First-principles data

[B3LYP-D4/C-PCM with no outer waters] [Fe(C2H3O2)2(H2O)4]+ in water, octahedral, sextet, ligand bound by 2 carboxyl O; ligand, in any protonation state: acetate: harmonic frequency of the highest-energy normal mode = 3804 cm^-1
[r2SCAN-D4/SMD//B3LYP-D4 with 12 explicit outer waters] reaction [Zr(OH)2(H2O)6]²⁺ + C5H8O2 ⇌ [Zr(C5H7O2)(OH)(H2O)4]²⁺ + 3 H2O in aqueous solution, ligand, in any protonation state: acetylacetonate (remark: not checked against measurements, and ωB97M-V/SMD's mean absolute error on binding constants is 1.8 log units): logarithmic equilibrium constant log K at 25 °C = 8.6
[PBEsol on r2SCAN geometries] AlN [P63mc], interstitially incorporated lithium at the (10-10)-plane IDB* between inversion domains, net charge +1 e (remark: not checked against measurements): defect–fault interaction energy at the energetically preferred fault site, negative if attractive = -0.457 eV
[ωB97X-D3(BJ)] gaseous BH(NH2)⁺, singlet, cation of: amidohydridoboron: Hirshfeld charge of the boron atom = 0.60 e, charge from Hirshfeld population analysis on the lone H bound to the central B = 0.08 e, q_Hirshfeld(NH2 ligand) = 0.32 e
[r2SCAN meta-GGA] HfO2 in the polar orthorhombic Pca2_1 phase, coherent with the (001) plane of the polar phase at -3% biaxial strain, in its own most stable orientation (remark: not checked against measurements): pseudocubic lattice parameter, shortest axis = 4.879 Å, middle pseudocubic lattice parameter = 5.089 Å, largest pseudocubic lattice parameter = 5.300 Å
[transition-state theory on HSE06-D3(BJ)//r2SCAN+rVV10 with a ωB97M-V cluster correction] otherwise saturated Cl/Si(001)-(2×1) surface, reaction SiH3CH3(g) → SiH3* + CH3* (dissociative adsorption) at the two atoms of one dimer (bare Si and bare Si), 2.36 nm² surface cell (remark: r2SCAN+rVV10 missed its lab check on barriers; a higher saddle may lie on the way): base-10 log of the elementary-step rate constant, in s⁻¹, from the adsorbed initial state at 800 °C = 5.9, base-10 log of the elementary-step rate constant, in s⁻¹, from the adsorbed initial state at 1000 °C = 6.8
[transition-state theory on ωB97M-V//r2SCAN+rVV10] OH-covered a-InGaZnO4 with 6.9 OH nm⁻², reaction O-SnBr3* + H2O → O-SnBr2(OH)* + HBr (co-reactant's ligand exchange; following O-H* + SnBr4 → O-SnBr3* + HBr; the grafted Sn is bonded to two O of the surface), surface cell area 1.16 nm² (remark: r2SCAN+rVV10 missed its lab check on barriers; a lower path may exist; one patch of a glass that a learned potential made; the barrier may be largely the molecule's release from another site; the products lie above the transition state; the saddle may be that of another motion): log10[k(400 °C)/s⁻¹], starting from the adsorbed state = 2.6
[LAK on r2SCAN geometries] amorphous phase of In-Ga-Zn-O with 1:3:6 cation stoichiometry, O atom (bonded to 2 In and 1 Zn; 2.99 Å from the defect) at an O vacancy holding two H (charge 0; as two H on metals; the missing O was bonded to 1 Ga and 3 Zn; nearest metals Zn at 2.0 Å, Zn at 2.1 Å, Ga at 2.6 Å, Zn at 2.8 Å and Zn at 3.3 Å) (remark: such values missed their lab check; a learned potential made the glass): oxygen-17 quadrupolar coupling C_Q = 4.62 MHz
[r2SCAN on HSE06 geometries] alpha-quartz SiO2 [P3221], F on O's site next to a vacancy of Si, charge -2, spin 1/2, about C1 symmetry, nucleus: Si with 4 O at 1.61 to 1.62 Å, 4.23 Å from the atom with the most spin (remark: HSE06, which gave the structure, may spread the hole too far): atomic spin population (Voronoi partitioning) = 0.002 electrons
[optB88-vdW//r2SCAN+rVV10] clean Mo(110) surface, reaction Mo(CO)6 → Mo(CO)5* + CO* at a full inhibitor layer of benzenethiol (bound by PhSH → C6H5* + S* + ½ H2; 2.0 per nm²), 1.54 nm² surface unit cell (remark: not checked against measurements): ETS − E(separated reactants) = 0.09 eV, ETS − EIS, with the adsorbed state as initial state (IS) = 0.67 eV, change in transition-state energy on inhibition, inhibited minus uninhibited, most favourable site on each surface = 4.40 eV, reaction energy from the separated reactants to the adsorbed products = -1.21 eV
[detailed balance with unit sticking on optB88-vdW//rev-vdW-DF2] SiCl2/Rh(211) adsorption system (remark: the same calculation in rev-vdW-DF2 missed its lab check on binding energies; some starts fell apart, so it may be short-lived): log₁₀ of the desorption rate coefficient in s⁻¹ at 200 °C = -21.7, log₁₀ of the desorption rate coefficient in s⁻¹ at 300 °C = -15.0, log₁₀ of the desorption rate coefficient in s⁻¹ at 400 °C = -10.3
[harmonic transition-state theory on RPBE//rev-vdW-DF2] dissociation of adsorbed CH3CH2CH3 into CH3CH2CH2* and H* on Si-terminated NiSi2(111) (remark: the reactant is unbound in this method, so this means little): log10(k1/s⁻¹), forward step, T = 200 °C = -5.2, log10(k1/s⁻¹), forward step, T = 300 °C = -2.2, log10(k1/s⁻¹), forward step, T = 400 °C = -0.1